DFT results

| formula | symmetry | method | result |
|---|---|---|---|
| Tl2Ag2ZrS4 | C222 | r²SCAN+rVV10 | computed band gap 1.7 eV |
| Mn3Ni8Cu2Ga3 | Pmmm, orthorhombic | DFT (r2SCAN) | volume 12 Å³ per atom |
| Cs2SiH2Br4 | P4/mmm, tetragonal | r²SCAN+rVV10 | density 3.51 g/cm³; cohesive energy 3.02 eV/atom |
| AuAtO2 | C2/m, monoclinic | hybrid DFT (HSE06) | computed band gap 0.2 eV |